Calculated properties

Calculations on HCOOH* + Cl* → HCOO* + HCl* on Mo(321) with r²SCAN+rVV10//rev-vdW-DF2 (remark: not checked against measurements) yield a ΔE_r (each adsorbed species calculated separately) of 1.51 eV.